First-principles data

crystal	space group	system	method	calculated band gap [eV]	measured
AuIn3P2Te2	P-4m2	-	DFT-HSE06	0.17	-
tetragonal Pd₂Pt₅Mg	I4/mmm, tetragonal	-	DFT-HSE06	0.00	-
rhombohedral Hg₄Pb₃Se₂Te₅	R3m, rhombohedral	-	PBEsol+D3(BJ)	0.42	-
tetragonal Zr₂TiLiO₆	I4/m, tetragonal	-	r2SCAN+SOC	0.00	-
trigonal WGaInO₆	P3̄1c, trigonal	uniaxial strain ε = -1.5% along [0001]	DFT-r2SCAN	3.03	-
orthorhombic Hf₂PbBaO₆	Pmm2, orthorhombic	under +6.75% shear between [001] and [010]	GW (G0W0 from PBE)	4.41	-
scheelite-type YVO4	I41/a	+2.4% biaxial strain in the (100) plane, other dimensions held	DFT-HSE06	4.45	unstrained YVO4 (I41/amd): band gap = 3.5 eV (host of activated phosphor)
orthorhombic ordered Sc₀.₂₅Ga₀.₂₅Al₀.₅N	Cmmm, orthorhombic	at 6 GPa	DFT-HSE06	3.48	-